Simulation summary

We ran PBEsol on ordered Ba₀.₅Sr₀.₅AlGaO₄ (P3̄, #147) and found that its electron effective mass is 0.38 m0.
We ran BEEF-vdW on HfSe2Br2 (C2/m) and found that its electron effective mass is 0.80 m0.
When K₂NaH₂F (Cm, #8) is calculated with HSE06, the electron effective mass is 0.60 m0.
When CaOBr (C2/m, #12) is calculated with optB88-vdW (remark: doubtful), the electron effective mass is 1.98 m0.
We ran PBEsol on CsIBr₂ (R3̄m, #166) and found that its electron effective mass is 0.70 m0.
When Lu₃MoO₆ (R3̄, #148) is calculated with PBEsol, the electron effective mass is 0.62 m0.
When Rb₂SiH₆ (Fm3̄m, #225) is calculated with PBEsol, the electron effective mass is 0.43 m0.
When Cu₂SiS₂Se (Imm2, #44) is calculated with TASK, the electron effective mass is 0.35 m0.
We ran optB88-vdW on Ba3Br2Cl4 (Amm2) and found that its electron effective mass is 0.56 m0.
We ran GLLB-SC on SrMgNI (P6̄m2, #187) and found that its electron effective mass is 0.26 m0.
When LiHg2GaTe4 (I-42m) is calculated with HSE06, the electron effective mass is 0.10 m0.
When ScCuOS (P4/nmm, #129) is calculated with r2SCAN (remark: doubtful), the electron effective mass is 1.64 m0.